First-principles data

Calculations on a sheet of TaWMoS<sub>6</sub> with DFT (r2SCAN) yield a vacuum work function of 5.9 eV.
With DFT (PBEsol), we obtain for the (11-20) surface plane of CoAgAl (P3m1, trigonal) (5.6 Å film) a vacuum work function of 4.0 eV.